Computed values

Task: estimate the rev-vdW-DF2 with spin-orbit coupling result for top-layer SnSSe (Se-Sn-S from the bottom) over bottom-layer GaSe, AbbA BcA stacking (sites lettered from the bottom, anions in capitals, strained to a common lattice) (remark: not checked against measurements).
Answer: valence band maximum relative to the vacuum above (at 0.21 of the way from Γ to K) -6.284 eV, share of the valence band maximum on layer 1 from the bottom 81 %, share of the valence band maximum on layer 2 from the bottom 19 %, conduction band minimum relative to the vacuum above (at M) -5.664 eV, share of the conduction band minimum on layer 1 from the bottom 4 % and share of the conduction band minimum on layer 2 from the bottom 96 %

Q: What does r²SCAN give for ZrO2 (space group Pca21, no. 29) (polar orthorhombic structure, axes b < c < a, in shear on (110) along [001], other stresses relaxed) (remark: past the peak, where the crystal may have given way)?
A: The volume change (at 8.3% shear strain) is 1.1 %.

Q: What does transition-state theory on RPBE//r²SCAN+rVV10 give for the reaction SiH3* → SiH2* + H* (decomposition of an adsorbed fragment; the group's H moves to a surface C atom that is bonded to its site) at the two atoms of one dimer (C-SiH3 and bare C) on otherwise H-covered diamond(001)-2×1 (1.01 nm² cell) (remark: r2SCAN+rVV10 missed its lab check on barriers)?
A: The log10 of the rate constant of crossing the barrier in s⁻¹ (700 °C) is 8.7, the log10 of the rate constant of crossing the barrier in s⁻¹ (900 °C) is 9.4 and the log10 of the rate constant of crossing the barrier in s⁻¹ (1100 °C) is 9.9.

Task: estimate the r²SCAN+rVV10 result for the band of the O-H stretch of OH bonded to three La (one mode per cell) at the reacting site after the step O-H* + O-HfCl3* → (O)2HfCl2* + HCl (earlier: HfCl4 binds at O-H and loses Cl as HCl) on hydroxylated hexagonal La2O3(0001) with 10.0 × 10¹⁴ OH per cm² (1.2 nm² cell) (remark: not checked against measurements; one of several forms of this termination; the product may have lower forms).
Answer: infrared intensity (per cell, field normal to the surface) 18 km/mol

Task: estimate the HSE06 on r²SCAN geometries result for a Zn atom (bonded to 4 O; 3.25 Å from the defect) at interstitial H (charge -1; as H on metal; nearest metals Zn at 1.6 Å, Zn at 1.8 Å, Zn at 2.2 Å, Zn at 3.3 Å and Zn at 3.3 Å) in a-InZnO (In:Zn = 1:5) (remark: such values missed their lab check; a learned potential made the glass; usually not the lowest form at this charge; includes a lasting rearrangement of the glass).
Answer: quadrupole coupling C_Q of ⁶⁷Zn -15.8 MHz

Q: What does rev-vdW-DF2 on r²SCAN+rVV10 geometries give for one NH3 molecule in amorphous SiOₓ with x = 1.75 (modelled as Si40O70) (at one cell's lowest site, centred 2.4 Å from the nearest atom of the undisturbed glass, closest contact N to Si 2.04 Å) (remark: not checked against measurements; the glass is a bond-switching model)?
A: The solution energy (from the free gas, negative if bound) is -0.70 eV.

Task: estimate the r²SCAN result for aluminum substituting for germanium neighboring phosphorus substituting for germanium in α-quartz GeO2 (space group P3121, no. 152) (charge 0, C1 symmetry, atom: the defect's P, with 4 O as neighbours).
Answer: on-site force constant (stiffest axis, with all other atoms held) 74.6 eV/Å², on-site force constant (middle axis, with all other atoms held) 57.9 eV/Å² and on-site force constant (softest axis, with all other atoms held) 55.9 eV/Å²

Task: estimate the r²SCAN with HSE06 band edges result for lead substituting for zinc in Zn4SeS3 (space group P-43m, no. 215) (an ordered alloy, in the growth that favours it most, with chemical potentials relative to the elements of 0 eV for Pb and -0.36 eV for Zn) (remark: not checked against measurements).
Answer: formation energy with Fermi level at valence band top (charge +2) 0.17 eV, formation energy with Fermi level at valence band top (charge +1) 0.66 eV, formation energy with Fermi level at valence band top (charge 0) 1.67 eV, formation energy with Fermi level at valence band top (charge -1) 5.16 eV, formation energy with Fermi level at valence band top (charge -2) 8.56 eV and formation energy with Fermi level in mid gap 1.67 eV

Q: What does PBEsol give for the band of the symmetric N-H stretch of NH2 bonded to Hf (2 modes per cell) at the reacting site after the step N-Hf(NH2)(NEtMe)2* + NH3 → N-Hf(NH2)2(NEtMe)* + HNEtMe (earlier: Hf(NEtMe)4 binds at N-H and loses NEtMe as HNEtMe, then NH3 replaces the grafted group's NEtMe with NH2, releasing HNEtMe) on (0001)-oriented β-Si3N4 with 6.0 NH2 and 6.0 NH surface species per nm² (1.5 nm² cell) (remark: the product may have lower forms)?
A: The mean length of the stretching bonds is 1.022 Å.

Q: What does harmonic transition-state theory on RPBE//rev-vdW-DF2 give for RuOF4* → RuF4* + O* on Ru(0001) precovered with 23.6 B/nm² (1.02 nm² cell) (remark: it may split as it lands; the layer has a lower arrangement that the search missed; the surface itself rearranges; the layer rearranges into a higher form than its reference, and a lower one may exist; the search may have missed a lower arrangement of the layer; may be too fast, as any rise to the separated fragments isn't counted; further bonds break past the saddle)?
A: The log10 of the forward rate constant in s⁻¹ (200 °C) is 11.2, the log10 of the forward rate constant in s⁻¹ (300 °C) is 11.4 and the log10 of the forward rate constant in s⁻¹ (400 °C) is 11.6.

Task: estimate the ωB97M-V/C-PCM//B3LYP-D4 result for peroxyacetic acid/HF oxidation of the Si-Si bond in the silicon cluster model SiH2(OH)-SiH3, in water (3 further explicit waters, etchant at 1 mol/L, its parts already together, multistep oxidation) (remark: this method missed its lab check).
Answer: Gibbs energy barrier at 25 °C (largest rise from the reactants or any minimum reached first) 90.3 kJ/mol and log10 of the Eyring rate per bond in s⁻¹ (25 °C, 1 mol/L of preassociated etchant) -3.0

Task: estimate the ωB97M-V/SMD//B3LYP-D4 with no outer waters result for the aqueous conversion of [Fe(C6H19N4)(OH)(H2O)2]³⁺ (distorted octahedral, sextet, ligand bound by 3 amine N, protonated at amine N) to [Fe(C6H20N4)(OH)2(H2O)]³⁺ (square pyramidal, sextet, ligand bound by 2 amine N, protonated at amine N ×2) (balanced by liquid water; ligand, in any protonation state: triethylenetetramine) (remark: not checked against measurements).
Answer: standard Gibbs energy change at 25 °C 22.2 kJ/mol

Task: estimate the r²SCAN with half a core hole result for an O atom (neighbours Ga at 1.90 Å (which has 4 O), In at 2.09 Å (5 O), In at 2.22 Å (6 O), In at 2.43 Å (6 O); 2.0 Å from the defect) at an O vacancy (charge +2; the missing O was bonded to 2 In and 1 Ga; nearest metals Ga at 1.7 Å, In at 2.1 Å, In at 2.3 Å, In at 3.2 Å and Ga at 3.3 Å) in amorphous mixed oxide of indium, gallium and zinc in the atomic proportions 3:1:1 (1 eV broadening, energy scale calibrated to ZnO's measured peak) (remark: such values missed their lab check; a learned potential made the glass).
Answer: onset of the O K-edge absorption (where the cross-section reaches 0.25 Mb) 531.94 eV, centroid of the O K-edge absorption (over 528 to 548 eV) 538.47 eV, peak energy of the O K-edge absorption (1st of 2 peaks) 534.4 eV and peak energy of the O K-edge absorption (2nd of 2 peaks) 538.8 eV

Q: What does PBEsol (partly with r²SCAN force constants) + T-matrix and Boltzmann transport give for Cd on C's site in 4H-SiC (space group P63mc) (4H polytype, hexagonal (h) C site, neutral, 2 unpaired electrons, 1e20 defects/cm³, averaged over directions) (remark: the same calculation in r2SCAN missed its lab check; leaves out scattering by the defect's spin or reorientation; from a small supercell, whose images affect the defect strongly)?
A: The reduction of the lattice thermal conductivity at 300 K is 73 % and the added thermal resistivity at 300 K is 6.5 m K/kW.

Task: estimate the r²SCAN+rVV10 with HSE06 band edges result for Re on Al's site in AlSb (space group F-43m) (in the growth that favours it most, with chemical potentials relative to the elements of -0.21 eV for Re and -0.48 eV for Al) (remark: not checked against measurements).
Answer: formation energy with Fermi level in mid gap 3.69 eV

Q: What does r²SCAN give for antisite sulfur on the zinc sublattice in cubic ZnS (in its lowest form at each charge) (remark: not checked against measurements)?
A: The transition level above valence band (+1/0) is 0.28 eV, the pressure coefficient of the transition level's height above the valence band (+1/0) is -37 meV/GPa and the pressure coefficient of the transition level's depth below the conduction band (+1/0) is 96 meV/GPa.

Q: What does HSE06//r²SCAN+rVV10 give for the reaction 1/2 Cl2(g) → Cl(surface) on monolayer MoS2 + 8.6 Cl/nm² adsorbed (1.40 nm² cell) (remark: not checked against measurements; a rebuilt layer, which a real surface needn't reach; its electronic state is in doubt)?
A: The mean reaction energy (from zero up to this coverage) is 0.32 eV and the mean reaction energy (from 2.9 per nm² up to this coverage) is 0.08 eV.

Task: estimate the PBEsol ΔSCF on r²SCAN+rVV10 geometries result for a surface Al atom (bonded to 3 N, and to N of the adsorbate; 0.1 Å above the adsorbate-free surface's top heavy atom; Al-N 1.81 to 1.93 Å, Al-adsorbate N 1.93 Å) beside reacted Sn(NMe2)4 (split into C4H12N2Sn (on Al and N), C2H6N (on Al and N) and C2H6N (on Al)) on clean (10-10) surface of AlN (coverage 0.59 per nm²) (remark: its lab check passed, but had no case like this; other products may be lower).
Answer: core-level Al 2p3/2 binding-energy shift (relative to the substrate's own line) -0.26 eV

Q: What does DD-r²SCAN give for mercury substituting for titanium in tetragonal SrTiO3 (space group I4/mcm, no. 140) (net spin 0 μB at charge 0 and 1 μB at charge -1, in a metastable form at charge 0) (remark: one charge is never the lowest (negative U); depends on the cell's size; may include a distortion of the host itself; such barriers missed their lab check, and real ones can be far lower)?
A: The classical capture barrier from the configuration-coordinate curves (electron capture at charge 0) is 0.34 eV, the Marcus capture barrier (electron capture at charge 0) is 0.46 eV, the classical capture barrier from the configuration-coordinate curves (hole capture at charge -1) is 0.01 eV and the Marcus capture barrier (hole capture at charge -1) is 0.00 eV.

Q: What does HSE06 on r²SCAN geometries give for an O atom (bonded to 2 In, 1 Ga and 1 Zn; 2.77 Å from the defect) at an O vacancy with one H 4.2 Å away (charge -1; as H on metal; the missing O was bonded to 1 In and 2 Ga; the metals nearest to the vacant site are Zn at 1.7 Å, In at 1.8 Å, In at 2.3 Å, In at 2.4 Å and Ga at 3.5 Å) in amorphous In-Ga-Zn oxide (In:Ga:Zn = 4:1:1) (remark: such values missed their lab check; a learned potential made the glass; metals trap two of the electrons, and in HSE06 such forms are almost never as stable as charge +1)?
A: The quadrupole coupling C_Q of ¹⁷O is 3.37 MHz.

Task: estimate the PBEsol result for the band of the In-O stretch of OH bonded to Ga and In (mixed with the Ga-O stretch of OH bonded to Ga and In; one mode per cell) at the reacting site before the step O-H* + O-AlMe2* → (O)2AlMe* + CH4 (earlier: AlMe3 monomer binds at O-H and loses Me as CH4) on amorphous InGaZnO4 with 6.9 OH per nm² (1.2 nm² cell) (remark: not checked against measurements; one small patch, and a learned potential made the glass; less sure, as it couples to atoms that were held).
Answer: infrared intensity (per cell, field normal to the surface) 1.9 km/mol

Task: estimate the r²SCAN result for an O dangling bond with one Ge backbond close to the interface of GeO2 on Ge(110) (1.6 Å into the amorphous GeO2 from interface 1) (remark: one site in one model; shallow levels aren't counted; the defect moves or rebonds away from this site; its rebonding leaves an atom further out short of a bond).
Answer: stable charge across the gap of Ge 0.00 e

Task: estimate the r²SCAN+rVV10 result for HfO2:Gd (Pca2₁, 12.5% cation-site substitution, 3.12% of O sites vacant for charge balance) ((111) film at 0% biaxial strain, one quasi-random Hf28Gd4O62 cell, uniform polarization reversal through the tetragonal structure) (remark: this method missed its lab check; the tetragonal structure is distorted; real films switch at far lower fields).
Answer: intrinsic coercive field from the path's steepest slope (forward) 15.4 MV/cm and intrinsic coercive field from the path's steepest slope (backward) 8.0 MV/cm

Q: What does B3LYP-D4/C-PCM give for the intermediate in the aqueous cleavage of the In-O bond of In(OH)2(H2O)-OZn(OH)(H2O)2 (a cluster model of an oxide of In, Ga, Zn or Sn, such as IGZO or ITO) by HCl (3 further explicit waters, etchant at 1 mol/L, its parts already together, a path on which the metal first binds the new group; at this point: with the bond whole and a new group other than water on the metal)?
A: The In-O distance (bond to the leaving group) is 2.195 Å, the In-Cl distance (new bond) is 2.495 Å and the angle between the new bond and the bond to the leaving group is 170 degrees.

Q: What does G0W0@ωB97X-D3(BJ)//ωB97X-D3(BJ) give for gaseous RuF2(CO)2 (name: dicarbonyldifluororuthenium) (remark: not checked against measurements; a ground state's spin is unsure)?
A: The binding energy of occupied level 1 (counted from the highest, with levels of like energy grouped) is 10.2 eV, the binding energy of occupied level 2 (counted from the highest, with levels of like energy grouped) is 12.1 eV, the binding energy of occupied level 3 (counted from the highest, with levels of like energy grouped) is 13.3 eV, the binding energy of occupied level 4 (counted from the highest, with levels of like energy grouped) is 13.6 eV, the binding energy of occupied level 5 (counted from the highest, with levels of like energy grouped) is 14.2 eV and the binding energy of occupied level 6 (counted from the highest, with levels of like energy grouped) is 14.6 eV.

Q: What does binary-encounter-Bethe (BEB) theory on G0W0 levels//ωB97X-D3(BJ) give for gaseous GeHEt (name: ethylhydridogermanium) (remark: not checked against measurements)?
A: The electron-impact ionization rate coefficient (Maxwellian electrons, kT = 2 eV) is 5.4e-16 m³/s, the electron-impact ionization rate coefficient (Maxwellian electrons, kT = 3 eV) is 3.5e-15 m³/s, the electron-impact ionization rate coefficient (Maxwellian electrons, kT = 5 eV) is 1.9e-14 m³/s and the electron-impact ionization rate coefficient (Maxwellian electrons, kT = 10 eV) is 8.8e-14 m³/s.

Task: estimate the PBEsol on HSE06 geometries result for an oxygen–silicon divacancy in ZrSiO4 (space group I41/amd, no. 141) (charge -3, spin 1/2, about Cs symmetry, nucleus: Zr with 7 O at 2.00 to 2.36 Å, 3.71 Å from the atom with the most spin) (remark: hardly checked against measurements for such a metal; much of the isotropic part may be the PAW potential's error; the isotropic part is numerically unsure by about 3 MHz; the orbital term is left out, and may be large; the isotropic part lacks core polarization).
Answer: isotropic ⁹¹Zr hyperfine coupling a -31.2 MHz

Task: estimate the r²SCAN+rVV10 + transition-state theory with a kT/h prefactor result for Si dangling bond with two Si and one O back bonds near the Si(001)/HfO2 interface (0.4 Å into the Si from interface 1, the upper (001) face of Si against HfO2, total charge 0, reaction: Si-H + H2O → Si-OH + H2) (remark: one path at one site in one model; more than one step, with one saddle converged; the reactants have a lower arrangement; the start differs between HSE06 and r2SCAN; not checked against measurements).
Answer: log10 of the zero-point-corrected forward rate per second (at 125 °C) 2.4 and log10 of the zero-point-corrected forward rate per second (at 400 °C) 6.9

Task: estimate the r²SCAN molecular dynamics result for the recoil ejection of Hf from the surface of (-111) facet of monoclinic HfO2, bare before replacement of O by 2 Cl at 0.8 nm⁻² (kick along the outward normal to the Hf atom, which has 5 Hf-O and 2 Hf-Cl bonds to the surface and lies 1.77 Å below the highest atom, 1.31 nm² cell at 0 K, one trajectory after a recoil of 25.53 eV, the departing fragment being the kicked atoms with any ligands that hung on them, less any that have broken away).
Answer: greatest force pulling the departing fragment back 8.71 eV/Å and rise of the departing fragment at the greatest force 2.63 Å

Q: What does r²SCAN+rVV10 give for an isolated Ag adatom at the A-type step (square microfacet) of Zn(0001)?
A: The energy at the step's foot relative to the terrace is -1.021 eV.

Task: estimate the r²SCAN on HSE06 geometries result for Al on Si's site next to interstitial Na in alpha-quartz SiO2 (space group P3221) (charge -1, spin 1/2, about C1 symmetry, nucleus: O with 2 Si at 1.59 to 1.78 Å and 1 Na at 2.39 Å, 1.78 Å from the atom with the most spin) (remark: this charge is never the stable one).
Answer: quadrupole coupling eQVzz/h of ¹⁷O -3.72 MHz and net spin on the atom (in its Voronoi cell) 0.131 electrons

Q: What does LDA on r²SCAN+rVV10 geometries give for an unsupported (110) slab of rutile TiO2 (space group P42/mnm) containing 6 cation layers (2×1 cell, bare, doped with 1 Ca for Ti and 1 O vacancy per 38 Å² cell, dopants in the outermost cation layer) (remark: not checked against measurements)?
A: The solution energy (taking up rock-salt CaO and giving off rutile TiO2) is 0.040 eV per Ca and the change on doping in the vacuum-level step (face near the dopants minus far face) is -0.95 eV.